Task: estimate the one-shot HSE06 on r2SCAN+rVV10 orbitals and geometries result for a free-standing (100) film of 6 cation layers cut from non-polar orthorhombic (Pbcn) ZrO2 (indexed on a 5.0 × 5.6 × 5.2 Å cell, with 2 H2O taken up on each face per 29 Å² cell) (remark: not checked against measurements; the Pbcn crystal isn't quite a minimum; sensitive to the arrangement of H; the k-mesh can miss a band edge).
Answer: electron affinity measured from the bulk E_C to the mean of the two surface vacuum levels 0.65 eV

Q: What does r2SCAN+rVV10 give for a free-standing (111) film of 3 cation layers cut from polar orthorhombic (Pca21) HfO2 (polar axis c, in-plane lattice relaxed, with areas as cut, bare) (remark: not checked against measurements; the k-mesh can miss a band edge)?
A: The χ (bulk CBM, P⁺ surface) is 1.70 eV and the electron affinity from the bulk CBM at the negative polar surface is 3.09 eV.

Task: estimate the HSE06 on r2SCAN+rVV10 geometries result for a free-standing Hf0.5Zr0.5O2 slab (parent phase: monoclinic P21/c, orientation: (101), cation layers: 8) (Hf and Zr in alternate planes, bare) (remark: not checked against measurements; the k-mesh can miss a band edge).
Answer: electron affinity measured from the bulk E_C to the mean of the two surface vacuum levels 1.54 eV